Computed values

## tetragonal CuHf4Rh (P4/mmm), neutral Cu-site vacancy, 24-atom cell
PBEsol results
DOS near E_F (about ±0.4 eV): 0.796 states/eV per atom

## tetragonal CoNi4RhSi6 (I4/mmm)
LDA results
remark: doubtful: it includes the strain energy of another functional's geometry
enthalpy of formation: -0.45 eV per atom